According to DD-PBE0 on HSE06 geometries, B on Al's site next to Sc on Al's site in wurtzite AlN (P63mc) (charge -1, spin 1/2, about C1 symmetry, nucleus: N with 4 Al at 1.88 to 1.93 Å, 3.54 Å from the atom with the most spin) has an isotropic hyperfine parameter A_iso of ¹⁴N of 33.9 MHz, an axial part b of the ¹⁴N hyperfine interaction (A∥ = a_iso + 2b) of 1.55 MHz, a ¹⁴N nuclear quadrupole coupling constant of 0.28 MHz and a Voronoi spin population of the atom of 0.060 electrons.
At the DD-PBE0 on HSE06 geometries level, Be on B's site next to C on N's site in h-BN (P63/mmc) (at the measured lattice, charge +1, spin 1/2, about Cs symmetry, nucleus: N with 3 B at 1.44 to 1.45 Å, 2.49 Å from the atom with the most spin, mean of 2 alike) shows an isotropic hyperfine parameter A_iso of ¹⁴N of 4.06 MHz, an axial part b of the ¹⁴N hyperfine interaction (A∥ = a_iso + 2b) of 2.04 MHz, a ¹⁴N nuclear quadrupole coupling constant of 0.25 MHz and a Voronoi spin population of the atom of 0.037 electrons.